Computed values

Task: estimate the HSE06-D3(BJ)//r²SCAN+rVV10 result for aniline adsorbed on amorphous SiO2 with a methylated surface, used as a model of SiOCH, having 2.8 Si-CH3 and 1.4 OH per square nanometer (1.45 nm² cell) (remark: not checked against measurements; one patch of a glass that a learned potential made; the slab may have a lower form).
Answer: molecular adsorption energy, E(surface + molecule) − E(surface) − E(molecule) -1.05 eV

Task: estimate the HSE06 ΔSCF on r²SCAN geometries result for a Ga_{Mg} center in rock-salt magnesia (charge +1, atom: O with 1 Ga at 2.03 Å and 5 Mg at 2.12 to 2.20 Å, 2.0 Å from the defect) (remark: such values missed their lab check).
Answer: O 1s core-level binding energy shift from the defect-free crystal 0.76 eV

Task: estimate the r²SCAN+rVV10 result for the polar Pca2₁ phase of Hf0.5Zr0.5O2 with 6.25 cat.% Ti ((001) film at -1% biaxial strain, one quasi-random Hf15Zr15Ti2O64 cell, uniform polarization reversal through the tetragonal structure).
Answer: volume per cation site (TS) 32.86 Å³ and calculated band gap (at the transition state) 3.6 eV

Q: What does HSE06 (relaxed in HSE06) give for O-vacancy defect in an a-Ga-Zn-O film composition of Ga:Zn = 1:2 (atomic) (mean over samples, Fermi level at the conduction band minimum, against ½O2) (remark: a learned potential made the glass; not checked against measurements)?
A: The sum of the lowest formation energy and the long-range migration barrier, charge +2 is 4.69 eV.

Task: estimate the r²SCAN result for a C_{O} center in beta-gallium(III) oxide (space group C2/m) (charge -2, on the O site with 4 Ga at 1.87 to 2.07 Å).
Answer: Bader charge on a single Ga atom at 1.9 Å from the defect centre, the lower of 2 distinct values there 1.65 e, q_Bader(Ga) for one atom 1.9 Å from the defect center (higher of 2 distinct values at this distance) 1.76 e, average Bader charge of 2 Ga atoms 2.0 Å from the defect center 1.79 e, atoms-in-molecules (AIM) charge of one oxygen atom 2.7 Å from the defect's center -1.31 e, average Bader charge of 2 O atoms 2.8 Å from the defect center -1.32 e and average Bader charge of 4 O atoms 3.0 Å from the defect center -1.31 e

Task: estimate the rev-vdW-DF2 result for Ir(CH2CHCH2)(CH2CHCH)* dissociation into Ir(CH2CHCH2)* and CH2CHCH* on Ir(111) (remark: this method puts whole depositions too far uphill).
Answer: ΔE_rxn (species adsorbed separately) 0.07 eV

Q: What does LDA give for Zn-Si co-doped wurtzite AlN with 16.7% Zn and 16.7% Si on the cation sites ((0001) film at +1% biaxial strain, one quasi-random Al32Zn8Si8N48 cell) (remark: the same calculation in r2SCAN+rVV10 missed its lab check)?
A: The optical dielectric constant normal to the c-axis is 4.79 and the out-of-plane optical dielectric constant (parallel to c) is 4.97.

Task: estimate the B2GP-PLYP-D3(BJ)//ωB97X-D3(BJ) result for the gas-phase dissociative electron attachment e⁻ + SeH(OtBu) → Se(OtBu)⁻ + H (remark: not checked against measurements).
Answer: reaction threshold energy from thermochemistry at 0 K 1.10 eV

Task: estimate the optB88-vdW//r²SCAN+rVV10 result for the reaction N-H* + Ru(tmm)(CO)3 → N-Ru(CO)3(tmm·H)* (Ru(tmm)(CO)3 = tricarbonyl(trimethylenemethane)ruthenium) at a full inhibitor layer of HCOOH (bound by HCOOH + NH2* → CHO2* + NH3; 4.3 per nm²), less one molecule per cell, on amorphous Si3N4 with 4.3 NH2 and 4.3 NH per nm² (1.16 nm² cell) (remark: not checked against measurements; its edge-sharing tetrahedra may be unusually reactive; one patch of a glass that a learned potential made; the slab has a lower form).
Answer: reaction energy with the products still adsorbed, referenced to the separated reactants -0.25 eV

Q: What does HSE06 ΔSCF on HSE06+D3(BJ) geometries give for an O atom (bonded to 2 Al at 1.71 to 1.87 Å with an angle of 90°; 0.0 Å from the defect's centre; 1.3 Å into the amorphous Al2O3 from the interface) at an O dangling bond (backed by one Al) (charge -1; 1.3 Å into the amorphous Al2O3 from the interface) in a stack of 1L MoS2 covered by amorphous Al2O3 (remark: atoms' shifts narrowly missed their lab check; one small model of the interface)?
A: The O 1s chemical shift from the average binding energy in the bulk-like region of the amorphous Al2O3 in the absence of the defect is -2.52 eV.

Q: What does rev-vdW-DF2//r²SCAN+rVV10 give for the reaction SiH3(NiPr2) → SiH2(NiPr2)* + H* (SiH3(NiPr2) = (diisopropylamino)silane) at a full inhibitor layer of aniline (bound by aniline → C6H6N* + ½ H2; 2.0 per nm²), less one molecule per cell, on clean W(110) surface (1.48 nm² cell) (remark: not checked against measurements; other bonds change too)?
A: The apparent barrier (transition state vs. separated reactants) is -3.69 eV and the reaction energy with the products still adsorbed, referenced to the separated reactants is -4.01 eV.

Q: What does optB88-vdW//r²SCAN+rVV10 give for the reaction O-H* + Mo(PhEt)2 → O-Mo(PhEt)(PhEt·H)* (Mo(PhEt)2 = bis(ethylbenzene)molybdenum) at a full inhibitor layer of bis(dimethylamino)dimethylsilane (bound by SiMe2(NMe2)2 + H* → SiC4H12N* + C2H7N; 1.8 per nm²) on amorphous Al2O3 with 7.2 OH per 100 Å² of surface (1.11 nm² cell) (remark: not checked against measurements; a spectator ligand has slipped on or left its metal; one patch of a glass that a learned potential made; the slab has a lower form)?
A: The reaction energy with the products still adsorbed, referenced to the separated reactants is 0.64 eV.

Task: estimate the LAK on r²SCAN geometries result for an O atom (neighbours Ga at 1.78 Å (which has 3 O), Zn at 2.08 Å (4 O), In at 2.15 Å (5 O); 3.0 Å from the defect) at an O vacancy (charge +1; the missing O was bonded to 2 In, 1 Ga and 1 Zn; nearest metals In at 2.4 Å, In at 2.4 Å, Zn at 2.5 Å, Ga at 2.7 Å and Ga at 3.2 Å) in a-InGaZnO (In:Ga:Zn = 2:1:3) (remark: a learned potential made the glass; it may ionize in a larger cell; this form is never the stable one in HSE06).
Answer: site-projected s spin magnetisation (PAW sphere) 0.005 electrons and np↑ − np↓ within the atomic PAW sphere 0.069 electrons

Task: estimate the GGA-PBEsol result for N on O's site in a stack of amorphous Al2O3 between Pt(111) electrodes (1.1 Å from the electrode's outer plane at interface 1, at a site bonded to 2 Al + 1 Pt, 9.9×10¹³ per cm²) (remark: one site in one model; the defect moves or rebonds away from this site).
Answer: Bader electron transfer from the defect to the electrode -0.04 and charge state of the N atom by Bader charge partitioning -1.02 e

Task: estimate the rev-vdW-DF2 result for CH2OH on the (111) surface of rhodium precovered with 6.0 chlorine atoms per nm² (1.01 nm² cell).
Answer: net Bader charge of the adsorbate -0.02 e, change in work function due to adsorption -0.06 eV and upper end of the adsorbate's harmonic vibrational spectrum 3117 cm⁻¹

Task: estimate the LDA result for wurtzite AlN with 33.3% Sc on the cation sublattice ((0001) film at +2% biaxial strain, one quasi-random Al32Sc16N48 cell) (remark: the same calculation in r2SCAN+rVV10 missed its lab check).
Answer: thickness-extensional coupling factor squared, k_t² 42.1 %